Computed values

crystal, functional, d(Al–F) in the adsorbate [Å]
Al(C2H5)F adsorbed on Al/Co-terminated CoAl(110), rev-vdW-DF2, 1.82
Al(CH₃CH(CH₂)CH₃)2F adsorbed on the Al-terminated γ-TiAl(110) surface, rev-vdW-DF2, 1.88